Calculations on an In atom (with a share of the trapped electrons; neighbours O at 2.04, 2.19, 2.32 and 2.40 Å; nearest metal In at 2.90 Å; 5.04 Å from the defect) at an O vacancy holding one H (charge -1; as H on metal; the missing O was bonded to 3 In; nearest metals In at 2.0 Å, In at 2.2 Å, In at 2.3 Å, Ga at 3.2 Å and Zn at 3.6 Å) in underdense amorphous InGaZnO₄ of density 4.75 g/cm³ with LAK ΔSCF on r²SCAN geometries (remark: not checked against measurements; a learned potential made the glass; it may ionize in a larger cell; metals trap two of the electrons, and in HSE06 such forms are almost never as stable as charge +1; without the cell's charged background, about 0.2 eV higher per unit of positive charge) yield a core-level In 3d binding-energy shift (relative to its element's mean in the defect-free film) of -1.08 eV.